crystal  space group  case  functional  result
Au$_3$Rh$_3$Sc$_2$  Pmmm, orthorhombic  (101) surface  DFT (r2SCAN)  surface energy γ 1.9 J m-2
vacancy-ordered double perovskite SnCs$_2$I$_6$  -  -  r2SCAN+rVV10  theoretical density 4.86 g/cm3; E$_{hull}$ (compound itself excluded from the hull) -34 meV/atom; cohesive energy E$_c$ 2.61 eV per atom
Al$_3$BC  P6$_3$/mmc, hexagonal  -  hybrid DFT (HSE06)  calculated bandgap energy 1.0 eV
GeI$_3$  R-3, rhombohedral  (02-21) surface  r2SCAN+rVV10  surface energy γ 0.1 J m-2